DFT results

Sc₄SnC₂Te (P6̄m2, no. 187) by r2SCAN meta-GGA => resistivity times mean free path along worst axis 241 ×10⁻¹⁶ Ω m²